First-principles data

formula, space group, theory, result
orthorhombic NdCoO3, Pnma, r²SCAN+U, root mean square displacement (RMSD) of O along the crystallographic a axis at 298 K 0.077 angstrom; rms displacement of O along the b axis at 298 K 0.072 angstrom; square root of the c-axis mean-square displacement (MSD) of O at 298 K 0.071 angstrom
RbBaPS4, Pnma, r²SCAN+rVV10, root mean square displacement (RMSD) of Rb along the crystallographic a axis at 298 K 0.229 angstrom; rms displacement of Rb along the b axis at 298 K 0.159 angstrom; square root of the c-axis mean-square displacement (MSD) of Rb at 298 K 0.184 angstrom; root mean square displacement (RMSD) of Ba along the crystallographic a axis at 298 K 0.117 angstrom; rms displacement of Ba along the b axis at 298 K 0.128 angstrom; square root of the c-axis mean-square displacement (MSD) of Ba at 298 K 0.114 angstrom
dipotassium yttrium pentafluoride (K2YF5), "Pnma, orthorhombic", r2SCAN, root mean square displacement (RMSD) of F along the crystallographic a axis at 298 K 0.129 angstrom; rms displacement of F along the b axis at 298 K 0.117 angstrom; square root of the c-axis mean-square displacement (MSD) of F at 298 K 0.122 angstrom
ZnMnTiP3O12, "Cc, monoclinic", r²SCAN+U, root mean square displacement (RMSD) of Zn along the crystallographic a axis at 298 K 0.083 angstrom; rms displacement of Zn along the b axis at 298 K 0.135 angstrom; square root of the c-axis mean-square displacement (MSD) of Zn at 298 K 0.126 angstrom; root mean square displacement (RMSD) of Mn along the crystallographic a axis at 298 K 0.071 angstrom; rms displacement of Mn along the b axis at 298 K 0.072 angstrom; square root of the c-axis mean-square displacement (MSD) of Mn at 298 K 0.075 angstrom
Tl2CaO2, R-3m, r²SCAN+rVV10, square root of the c-axis mean-square displacement (MSD) of Tl at 298 K 0.108 angstrom; u_rms of Tl perpendicular to c at 298 K 0.110 angstrom; square root of the c-axis mean-square displacement (MSD) of Ca at 298 K 0.096 angstrom; u_rms of Ca perpendicular to c at 298 K 0.081 angstrom; square root of the c-axis mean-square displacement (MSD) of O at 298 K 0.106 angstrom; u_rms of O perpendicular to c at 298 K 0.094 angstrom
La2NiCoO6, R-3, r²SCAN+U, square root of the c-axis mean-square displacement (MSD) of La at 298 K 0.071 angstrom; u_rms of La perpendicular to c at 298 K 0.072 angstrom; square root of the c-axis mean-square displacement (MSD) of Ni at 298 K 0.059 angstrom; u_rms of Ni perpendicular to c at 298 K 0.061 angstrom; square root of the c-axis mean-square displacement (MSD) of Co at 298 K 0.054 angstrom; u_rms of Co perpendicular to c at 298 K 0.054 angstrom
scandium zirconate (Sc4Zr3O12), "P-1, triclinic", r2SCAN, root mean square displacement (RMSD) of Sc along the crystallographic a axis at 298 K 0.070 angstrom; rms displacement of Sc along the b axis at 298 K 0.075 angstrom; square root of the c-axis mean-square displacement (MSD) of Sc at 298 K 0.071 angstrom; root mean square displacement (RMSD) of Zr along the crystallographic a axis at 298 K 0.066 angstrom; rms displacement of Zr along the b axis at 298 K 0.060 angstrom; square root of the c-axis mean-square displacement (MSD) of Zr at 298 K 0.064 angstrom
CrCaSi4O10, "P4/ncc, tetragonal", r²SCAN+U, square root of the c-axis mean-square displacement (MSD) of O at 298 K 0.122 angstrom; u_rms of O perpendicular to c at 298 K 0.113 angstrom